Calculated properties

We ran MACE-MPA-0 (machine-learned potential) on orthorhombic Sr4BiSb (Cmmm, orthorhombic) and found that its shear modulus (Hill average) is 17.86 GPa, its Young's modulus (Hill average) is 43.96 GPa, its highest zone-centre vibration of the computed cell is 123.0 cm⁻¹ and its energy relative to the I4mm order is 0.356 meV/atom.

We ran Stillinger-Weber (force field) on wurtzite cadmium(II) sulfide (P63mc, hexagonal) (applied [11-20]–[0001] shear of +2.25%) and found that its energy relative to the unstrained cell is 1.540 meV/atom and its shear stress is 0.903 GPa.

When orthorhombic silicon carbide (Amm2, orthorhombic) ((001)-plane biaxial strain: +3%, cell clamped out of plane) is calculated with PET-OMAD-S (machine-learned potential), the lowest optical phonon at the zone centre (negative if imaginary) is 186.2 cm⁻¹.

We ran WC on antiperovskite Sr3PbO (Pm-3m, cubic) (remark: doubtful) and found that its shear modulus (Hill average) is 35.31 GPa, its Young's modulus (Hill average) is 84.71 GPa, its elastic constant C11 is 85.90 GPa, its elastic constant C12 is 27.52 GPa, its elastic constant C44 is 40.10 GPa and its Poisson's ratio (Hill average) is 0.200.

When MnFe2Co (C2/m) (-3.6% uniaxial strain along [100]) is calculated with SevenNet-0 (machine-learned potential) (remark: doubtful: it relaxed to a cell whose proportions differ from the given one's by over 8%), the volume is 10.7 Å³/atom.

We ran MACE-MPA-0 (machine-learned potential) on A-type scandium(III) oxide and found that its energy relative to the R-3c structure is 89.11 meV/atom.

We ran PBE+D3(BJ) on monoclinic ZrTiSe2Te2 (P2/m, monoclinic) ((001)-plane biaxial strain: -2.4%, cell clamped out of plane) and found that its mean distance to the nearest neighbour is 2.646 Å, its shortest distance from Se to its first shell of neighbours is 2.583 Å and its longest distance from Se to its first shell of neighbours is 2.647 Å.

When hexagonal La16Mn2Al11 (P-62m, hexagonal) is calculated with DFT-PBE, the volume is 27.9 Å³/atom.

When ScTaS2 (P-3m1) is calculated with DFT-PBE (remark: without LO-TO splitting), the highest zone-center phonon is 335 cm-1.

When lithium niobate-type zinc metagermanate is calculated with DFT (r2SCAN), the formation energy is -1.73 eV/atom.

When orthorhombic CaSi6 (Cmcm, orthorhombic) is calculated with PET-OMat-S (machine-learned potential), the lowest optical phonon at the zone centre (negative if imaginary) is 49.23 cm⁻¹.

When CdIn2Se4 (P-42m) is calculated with HSE06@PBE, the computed smallest direct gap is 1.701 eV. Experimentally, it has a smallest direct gap of 1.73 eV (α, absorption edge).

We ran LAK on cubic zirconium mononitride (F-43m, cubic) (remark: doubtful: it includes the strain energy of another functional's geometry) and found that its energy relative to the rocksalt structure is 248.9 meV/atom.

When orthorhombic IrNi4Si10 (Immm, orthorhombic) is calculated with DFT-PBEsol, the density of states within about 0.4 eV of the Fermi level is 0.234 states/eV per atom.

When cubic Ba2SnTiO6 (Fm-3m, cubic) is calculated with PBEsol+U, the volume is 13.6 Å³/atom.

When tetragonal calcium titanium oxide (P4mm, tetragonal) (same cell size and shape as SrTiO3) is calculated with r²SCAN+D3(BJ)-ATM (remark: without LO-TO splitting), the highest zone-center phonon is 636 cm-1.